First-principles data

Q: What does r2SCAN give for Nb2ZrGe2 (No. 127)?
A: The nearest neighbours (Ge–Ge) is 2.58 Å, the nearest neighbours (Nb–Ge) is 2.68 Å and the nearest neighbours (Zr–Ge) is 2.75 Å.

Q: What does r2SCAN give for Sc6TeSe2S3 (No. 12)?
A: The nearest neighbours (Sc–S) is 2.52 Å, the nearest neighbours (Sc–Se) is 2.80 Å and the nearest neighbours (Sc–Te) is 2.91 Å.

Q: What does r2SCAN+rVV10 give for Ag2BaCl8 (No. 97)?
A: The nearest neighbours (Ag–Cl) is 2.32 Å and the nearest neighbours (Ba–Cl) is 3.13 Å.

Task: estimate the r2SCAN result for ZnNi2CoSc4 (No. 166).
Answer: nearest neighbours (Sc–Co) 2.69 Å, nearest neighbours (Sc–Ni) 2.70 Å and nearest neighbours (Sc–Zn) 2.80 Å

Q: What does r2SCAN give for Pt3Ge (No. 140)?
A: The nearest neighbours (Pt–Ge) is 2.50 Å.

Task: estimate the r2SCAN result for NbLiO2F2 (No. 14).
Answer: nearest neighbours (Nb–O) 1.81 Å, nearest neighbours (Li–F) 1.92 Å and nearest neighbours (Nb–F) 2.00 Å

Q: What does r2SCAN give for Sn3AuAg (No. 15)?
A: The nearest neighbours (Au–Sn) is 2.79 Å and the nearest neighbours (Ag–Sn) is 2.84 Å.

Q: What does r2SCAN give for ZnAc2BaO5 (No. 140)?
A: The nearest neighbours (Zn–O) is 1.96 Å, the nearest neighbours (Ac–O) is 2.43 Å and the nearest neighbours (Ba–O) is 2.92 Å.

Task: estimate the r2SCAN+rVV10 result for Pd3Ta3Te14 (No. 11).
Answer: nearest neighbours (Ta–Te) 2.65 Å and nearest neighbours (Pd–Te) 2.69 Å

Task: estimate the r2SCAN result for Zn3AgLa3 (No. 44).
Answer: nearest neighbours (Zn–Zn) 2.69 Å, nearest neighbours (Ag–Zn) 2.71 Å and nearest neighbours (La–Zn) 3.15 Å

Task: estimate the r2SCAN result for ZrCu2Ga2 (I4/mmm).
Answer: nearest neighbours (Ga–Ga) 2.36 Å, nearest neighbours (Cu–Ga) 2.38 Å and nearest neighbours (Zr–Ga) 2.98 Å

Task: estimate the r2SCAN+U+rVV10 result for KNaCo2Br8 (P1).
Answer: nearest neighbours (Co–Br) 2.31 Å, nearest neighbours (Na–Br) 2.94 Å and nearest neighbours (K–Br) 3.57 Å

Task: estimate the r2SCAN result for Ti2PdBa4O10 (No. 64).
Answer: nearest neighbours (Ti–O) 1.79 Å, nearest neighbours (Pd–O) 2.01 Å and nearest neighbours (Ba–O) 2.68 Å

Q: What does r2SCAN give for W5V6Nb (No. 71)?
A: The nearest neighbours (V–W) is 2.64 Å and the nearest neighbours (Nb–V) is 2.68 Å.

Q: What does r2SCAN give for Zn3Cu2Ca3 (No. 63)?
A: The nearest neighbours (Cu–Zn) is 2.52 Å, the nearest neighbours (Ca–Zn) is 3.01 Å and the nearest neighbours (Ca–Cu) is 3.05 Å.

Q: What does r2SCAN give for Ni7SbP2 (No. 139)?
A: The nearest neighbours (Ni–P) is 2.22 Å and the nearest neighbours (Ni–Sb) is 2.61 Å.

Q: What does r2SCAN+rVV10 give for AuPtTe3 (No. 11)?
A: The nearest neighbours (Pt–Te) is 2.65 Å and the nearest neighbours (Au–Te) is 2.66 Å.

Task: estimate the r2SCAN+U result for FeAs2O4 (P42/mbc).
Answer: nearest neighbours (As–O) 1.74 Å and nearest neighbours (Fe–O) 2.07 Å

Q: What does r2SCAN+U give for V6CuO15 (No. 1)?
A: The nearest neighbours (V–O) is 1.56 Å and the nearest neighbours (Cu–O) is 1.83 Å.

Task: estimate the r2SCAN result for CrRh2Ge (No. 139).
Answer: nearest neighbours (Rh–Cr) 2.64 Å and nearest neighbours (Rh–Ge) 2.64 Å

Task: estimate the r2SCAN result for Chevrel-phase Mo6LaSe8.
Answer: nearest neighbours (Mo–Se) 2.52 Å and nearest neighbours (La–Se) 2.93 Å

Q: What does r2SCAN+rVV10 give for ordered LaSb0.8As0.2 (No. 139)?
A: The nearest neighbours (La–As) is 3.10 Å and the nearest neighbours (La–Sb) is 3.20 Å.

Task: estimate the r2SCAN+U result for V4Cr2O13 (No. 14).
Answer: nearest neighbours (V–O) 1.65 Å and nearest neighbours (Cr–O) 1.92 Å

Task: estimate the r2SCAN result for ScCo2 (Fd-3m).
Answer: nearest neighbours (Co–Co) 2.44 Å and nearest neighbours (Sc–Co) 2.86 Å